Computed values

Compound; Case; Theory; Remark; Result
low-density non-crystalline InGaZnO4 (mass density 4.75 g/cm³); "In atom (neighbours O at 1.99, 2.15, 2.16 and 2.26 Å; H at 1.84 Å; nearest metal Ga at 3.01 Å; 1.84 Å from the defect) at an O vacancy holding one H (charge 0; as H on metal; the missing O was bonded to 2 In and 1 Zn; nearest metals In at 2.1 Å, Zn at 2.5 Å, In at 2.5 Å, Zn at 2.6 Å and Zn at 3.7 Å)"; LAK on r2SCAN geometries; "a learned potential made the glass; this form is never the stable one in HSE06"; "net s spin on the atom (in its PAW sphere) 0.004 electrons; net p spin on the atom (in its PAW sphere) 0.004 electrons; net d spin on the atom (in its PAW sphere) 0.002 electrons"
amorphous ternary oxide containing indium and zinc in a mole ratio of 5 to 1; "O atom (neighbours Zn at 1.96 Å (which has 4 O), In at 2.11 Å (5 O), In at 2.20 Å (4 O), In at 2.27 Å (6 O); 2.42 Å from the defect) at an O vacancy with one H 2.6 Å away (charge 0; as H on metal; the missing O was bonded to 3 In; the metals nearest to the vacant site are In at 2.0 Å, In at 2.1 Å, In at 2.3 Å, Zn at 3.3 Å and Zn at 3.3 Å)"; r2SCAN; "a learned potential made the glass; it may ionize in a larger cell; this form is never the stable one in HSE06"; "net s spin on the atom (in its PAW sphere) 0.010 electrons; net p spin on the atom (in its PAW sphere) 0.065 electrons"
a-In–Ga–Zn–O with cation ratio In:Ga:Zn = 1:1:4; "O atom (neighbours Zn at 1.95 Å (which has 4 O), Zn at 1.95 Å (4 O), Zn at 1.98 Å (3 O), Zn at 2.03 Å (4 O); 2.63 Å from the defect) at an O vacancy (charge +1; the missing O was bonded to 4 Zn; nearest metals Zn at 1.8 Å, Zn at 2.1 Å, Zn at 3.1 Å, Zn at 3.2 Å and In at 3.4 Å)"; r2SCAN; "a learned potential made the glass; it may ionize in a larger cell; this form is never the stable one in HSE06"; "net s spin on the atom (in its PAW sphere) 0.008 electrons; net p spin on the atom (in its PAW sphere) 0.052 electrons"
a-In–Ga–Zn–O with cation ratio In:Ga:Zn = 3:1:1; "In atom (neighbours O at 2.06, 2.09, 2.10, 2.12 and 2.18 Å; nearest metal In at 3.19 Å; 2.17 Å from the defect) at an O vacancy with one H 2.9 Å away (charge 0; as H on metal; the missing O was bonded to 2 In, 1 Ga and 1 Zn; the metals nearest to the vacant site are Ga at 1.6 Å, In at 2.2 Å, In at 2.3 Å, Zn at 2.4 Å and Ga at 3.2 Å)"; HSE06 on r2SCAN geometries; "a learned potential made the glass; the structure isn't a minimum in HSE06; it may ionize in a larger cell; this form is never the stable one in HSE06"; "net s spin on the atom (in its PAW sphere) 0.003 electrons; net p spin on the atom (in its PAW sphere) 0.002 electrons; net d spin on the atom (in its PAW sphere) 0.004 electrons"